First-principles data

[MACE-MPA-0 (machine-learned potential)] Na2ZnSiO4 in Pc, +1.2% biaxial strain in the (001) plane: energy relative to the unstrained cell = 0.996 meV/atom, mean in-plane stress, positive in tension = 1.024 GPa
[DFT-PBE] AlGaIn2O6 in R3, +2.4% (0001) biaxial strain, out-of-plane dimension fixed: energy relative to the unstrained cell = 16.82 meV/atom, mean in-plane stress, positive in tension = 9.998 GPa
[DFT-r2SCAN] zeta′-SnAu5, +1.5% (0001) biaxial strain, out-of-plane dimension fixed (remark: doubtful: the k-mesh, or the interpolation on it, may be too coarse): energy relative to the unstrained cell = 6.822 meV/atom, mean in-plane stress, positive in tension = 3.734 GPa
[MACE-MPA-0 (machine-learned potential)] ScSi2TaO8 in I-4m2, (110) in-plane biaxial strain of +0.75%: energy relative to the unstrained cell = 1.262 meV/atom, mean in-plane stress, positive in tension = 2.485 GPa
[PET-OMat-S (machine-learned potential)] anatase-type SnO2 in I41/amd, -1.2% biaxial strain in the (001) plane: energy relative to the unstrained cell = 2.663 meV/atom, mean in-plane stress, positive in tension = -2.538 GPa
[SevenNet-l3i5 (machine-learned potential)] NiCoFe2 in Pmma, (010) in-plane biaxial strain of +3%: energy relative to the unstrained cell = 8.121 meV/atom, mean in-plane stress, positive in tension = 2.671 GPa
[PBEsol+D3(BJ)] monoclinic Na2CO3, (001) in-plane biaxial strain of +1.5%: energy relative to the unstrained cell = 1.924 meV/atom, mean in-plane stress, positive in tension = 1.853 GPa
[DFT-PBEsol] ZrHfSe4, ultrathin sheet, -1.2% in-plane uniaxial strain perpendicular to the shortest lattice vector: energy relative to the unstrained cell = 1.324 meV/atom, uniaxial stress, positive in tension = -0.819 N/m
[DFT-PBEsol] Zn2Mg3S5 in Immm, -1% uniaxial deformation along [010]: energy relative to the unstrained cell = 0.765 meV/atom, uniaxial stress, positive in tension = -1.391 GPa
[PET-MAD-S 1.6 (machine-learned potential)] GaIn3Sb4 in P3m1, +4.5% (0001) biaxial strain, out-of-plane dimension fixed: energy relative to the unstrained cell = 41.15 meV/atom, mean in-plane stress, positive in tension = 3.985 GPa
[MACE-MPA-0 (machine-learned potential)] Hg2SSe in P3m1, (0001) in-plane biaxial strain of +2.4%: energy relative to the unstrained cell = 7.370 meV/atom, mean in-plane stress, positive in tension = 1.674 GPa
[GFN1-xTB (tight binding)] Ti3CN2 in Immm, (001) in-plane biaxial strain of -0.8%: energy relative to the unstrained cell = 1.541 meV/atom, mean in-plane stress, positive in tension = -3.559 GPa
[PET-OMAD-S (machine-learned potential)] AlSc6YN8 in C2/m, +1.6% uniaxial deformation along [001]: energy relative to the unstrained cell = 2.885 meV/atom, uniaxial stress, positive in tension = 4.995 GPa
[DFT (LDA)] trigonal Mg3Sb2, +0.8% uniaxial deformation along [0001]: energy relative to the unstrained cell = 0.375 meV/atom, uniaxial stress, positive in tension = 0.612 GPa
[DFT-PBE] high quartz (SiO2), +3% (11-20) biaxial strain, out-of-plane dimension fixed (remark: doubtful): energy relative to the unstrained cell = 22.81 meV/atom
[r²SCAN+rVV10] HfSSe in C2/m, shear strain of +2.25% between the [010] and [001] directions: energy relative to the unstrained cell = 2.119 meV/atom, shear stress = 1.261 GPa
[MACE-MPA-0 (machine-learned potential)] PbSn3Se2Te2 in I4/mmm, (001) in-plane biaxial strain of -3%: energy relative to the unstrained cell = 20.93 meV/atom, mean in-plane stress, positive in tension = -3.937 GPa
[PET-OMat-S (machine-learned potential)] PdCo4Fe5 in P4/mmm, (001) in-plane biaxial strain of +0.5%: energy relative to the unstrained cell = 0.245 meV/atom, mean in-plane stress, positive in tension = 0.652 GPa
[GFN1-xTB (tight binding)] Ge9Si in R3m, (0001) in-plane biaxial strain of -1.2%: energy relative to the unstrained cell = 3.127 meV/atom, mean in-plane stress, positive in tension = -1.759 GPa
[DFT-PBEsol] GeSSe, ultrathin sheet, biaxial strain ε∥ = +2% (remark: doubtful: it includes the strain energy of another functional's geometry): energy relative to the unstrained cell = 21.47 meV/atom
[PET-MAD-S 1.6+D3(BJ) (machine-learned potential)] InYN2 in Cm, (010) in-plane biaxial strain of +2.4%: energy relative to the unstrained cell = 16.52 meV/atom, mean in-plane stress, positive in tension = 7.845 GPa
[DFT-r2SCAN] SnAl2Ga2O8 in C2/m, (100) in-plane biaxial strain of -1%: energy relative to the unstrained cell = 2.506 meV/atom, mean in-plane stress, positive in tension = -3.631 GPa
[DFT-PBEsol] SnGeS2Se2, ultrathin sheet, uniaxial ε = +2% along the shortest lattice translation: energy relative to the unstrained cell = 2.938 meV/atom, uniaxial stress, positive in tension = 1.234 N/m
[DFT-PBEsol] NbTl3S2Se2 in Fmm2, (001) in-plane biaxial strain of -1.2%: energy relative to the unstrained cell = 1.640 meV/atom, mean in-plane stress, positive in tension = -0.696 GPa